| compound | symmetry | theory | theoretical band gap [eV] |
|---|---|---|---|
| AuI₃Na | C2/m, monoclinic | TPSS | 0.57 |